Simulation summary

## rock-salt SnSe (Fm-3m), Co substituting for Sn, 1 in 16
r2SCAN results
remark: doubtful: the cells may differ in a second way, such as a distortion that only some of them made, so their differences needn't come from the stated change
substitutional energy: 1.0 eV

## Sr5PtAg2 (P-1), Pd_Pt defect, substitution level 1/4
PBEsol results
substitutional energy: 0.6 eV

## bixbyite In2O3 (Ia-3), As substituting for In (site 1 of 2), 1 in 16
PBEsol results
substitutional energy: 2.0 eV

## pilsenite (Bi4Te3) (R-3m), Pt_Bi defect (6-fold site), substitution level 1/16
HSE06 results
substitutional energy: 0.8 eV

## GeSi8C (R3m), P substituting for Si (site 1 of 8), 1 in 32
HSE06 results
substitutional energy: -0.5 eV

## tetragonal ADA (H6AsNO4), C_N defect, substitution level 1/4
r2SCAN+D3(BJ)-ATM results
remark: doubtful: the cell's symmetry or starting geometry may have kept it from a lower structure
substitutional energy: 4.5 eV

## Ga7P6As (Cm), Sb substituting for P (site 1 of 6), 1 in 12
r2SCAN results
substitutional energy: 1.0 eV

## ordered W0.5Mo0.5Ge0.5Si1.5 (P4mm), Sn_Si defect (next to 4 Ge, 1 Mo, 1 Si and 4 W), substitution level 1/12
LDA results
remark: doubtful: it includes the strain energy of another functional's geometry
substitutional energy: 1.8 eV